* PbCa2BaO (P4/mmm, No. 123): SevenNet-0 (machine-learned potential) minimum optical phonon frequency ω_min at the Γ point (imaginary modes negative) 25.43 cm⁻¹
* GaBNP (P3m1, No. 156), at p = 15 GPa: DFT (r2SCAN) minimum optical phonon frequency ω_min at the Γ point (imaginary modes negative) 151.8 cm⁻¹
* SiGe (P21/m): Tersoff (force field) minimum optical phonon frequency ω_min at the Γ point (imaginary modes negative) 125.6 cm⁻¹
* ordered AlAs0.5Sb0.5 (R3m, No. 160), under +2.4% shear between [0001] and [1-100]: PBEsol+D3(BJ) minimum optical phonon frequency ω_min at the Γ point (imaginary modes negative) 54.13 cm⁻¹
* AlLaTe3 (P3m1, No. 156): PBE+D3(BJ) minimum optical phonon frequency ω_min at the Γ point (imaginary modes negative) 29.38 cm⁻¹
* HgO (P3221, No. 154), +1.5% uniaxial deformation along [1-100]: r2SCAN+D3(BJ)-ATM minimum optical phonon frequency ω_min at the Γ point (imaginary modes negative) 39.19 cm⁻¹, average high-frequency dielectric constant 5.452, zero-frequency electronic refractive index (directional average) 2.335; vs observed: unstrained HgO (montroydite, orthorhombic, Pnma): refractive index 2.5 (at 589 nm, single value)
* CoAgAl2 (P4/mmm): DFT (PBEsol) minimum optical phonon frequency ω_min at the Γ point (imaginary modes negative) 90.86 cm⁻¹
* Au5In3Se4 (C2/m, No. 12): MACE-MPA-0 (machine-learned potential) minimum optical phonon frequency ω_min at the Γ point (imaginary modes negative) -53.05 cm⁻¹
* PbSnGe2 (R3m, No. 160): PET-OMAD-S (machine-learned potential) minimum optical phonon frequency ω_min at the Γ point (imaginary modes negative) 16.27 cm⁻¹
* SnMg2GeO6 (R3, No. 146): DFT (PBE) minimum optical phonon frequency ω_min at the Γ point (imaginary modes negative) 196.1 cm⁻¹, average high-frequency dielectric constant 4.161, zero-frequency electronic refractive index (directional average) 2.040, ne − no 0.019
* SnCuO2 (P4mm, No. 99): DFT (LDA) (remark: doubtful: it relaxed to a cell whose proportions differ from the given one's by over 8%) minimum optical phonon frequency ω_min at the Γ point (imaginary modes negative) 159.5 cm⁻¹
* AlGa5N6 (Cm, No. 8): PET-MAD-S 1.6 (machine-learned potential) minimum optical phonon frequency ω_min at the Γ point (imaginary modes negative) 125.7 cm⁻¹
* AuLiF6 (R-3, No. 148): DFT (LDA) minimum optical phonon frequency ω_min at the Γ point (imaginary modes negative) 172.1 cm⁻¹
* CdHgSe2 (P3m1), -1.5% uniaxial strain along [1-100]: DFT (PBE) minimum optical phonon frequency ω_min at the Γ point (imaginary modes negative) 26.57 cm⁻¹
* VNb4Ta3C4 (P3m1, No. 156): MACE-MPA-0 (machine-learned potential) minimum optical phonon frequency ω_min at the Γ point (imaginary modes negative) 40.43 cm⁻¹
* GaSe, sheet, +2.25% biaxial strain in its plane: PBEsol+D3 minimum optical phonon frequency ω_min at the Γ point (imaginary modes negative) 54.40 cm⁻¹